{"compound": "In₅GaAs₂Bi₄", "space_group": "C2", "method": "r²SCAN+D3(BJ)-ATM+SOC", "E_f [eV per atom]": -0.11}